Computed values

monoclinic C2V3 (P2_1/m) / r2SCAN / V 3d PDOS per atom integrated over occupied states 3.9 / band center ε_3d − E_F of occupied V states -2.83 eV / C 2p PDOS per atom integrated over occupied states 3.3 / band center ε_2p − E_F of occupied C states -4.67 eV
orthorhombic Br5LiPbTl2 (Cmc2_1) / r2SCAN+rVV10 / Br 4p PDOS per atom integrated over occupied states 5.4 / occupied Br 4p band center relative to the valence band maximum -1.86 eV
rhombohedral La2Pd5Zn12 (R-3m) / r2SCAN / La 5d PDOS per atom integrated over occupied states 2.8 / band center ε_5d − E_F of occupied La states -2.23 eV / La 4f PDOS per atom integrated over occupied states 0.2 / band center ε_4f − E_F of occupied La states -1.79 eV / Pd 4d PDOS per atom integrated over occupied states 9.5 / band center ε_4d − E_F of occupied Pd states -3.22 eV
monoclinic C2H4N12 (P2_1/c) / r2SCAN+rVV10 / C 2p PDOS per atom integrated over occupied states 2.1 / occupied C 2p band center relative to the valence band maximum -6.14 eV / H 1s PDOS per atom integrated over occupied states 0.5 / occupied H 1s band center relative to the valence band maximum -6.59 eV / N 2p PDOS per atom integrated over occupied states 3.3 / occupied N 2p band center relative to the valence band maximum -4.35 eV